DFT results

a GaN channel with an InLuO₃ dielectric was studied in r²SCAN with hybrid band edges (remark: a learned potential made the glass), where its valence band offset (barrier for holes from GaN into InLuO₃) equals 1.209 eV. Within r²SCAN+rVV10, cubic MgO(100) with a tetragonal Sr₂TiO₄(001) overlayer is found to have a work of separation per unit area of 0.62 J m-2, a shortest interatomic distance across the interface of 2.27 Å and an interface dipole potential of -1.00 eV.